{"formula": "Ba6AsN", "sg": "C2/m", "xc": "r²SCAN+rVV10", "formation energy [eV per atom]": -0.61}
{"formula": "BiW₄O₁₂", "sg": "Fmmm, No. 69", "xc": "r²SCAN+U", "formation energy [eV per atom]": -2.00}
{"formula": "Ba₄RhPt", "sg": "C2/c, No. 15", "xc": "r²SCAN+rVV10", "formation energy [eV per atom]": -0.40}
{"formula": "CoPt3", "sg": "Pm-3m", "xc": "PBE0", "formation energy [eV per atom]": -0.34}